{"compound": "V_O containing one H in a-InGaZnO4", "system": "H bound to a pair of In atoms at distances of 1.82 and 2.16 Å, q = -1, no O closer to H than the one at 2.61 Å", "method": "r²SCAN", "remark": "a learned potential made the glass; this method's wavenumbers just missed their lab check", "highest harmonic wavenumber of H [cm⁻¹]": 1435, "net charge on H by Bader partitioning [e]": -0.43}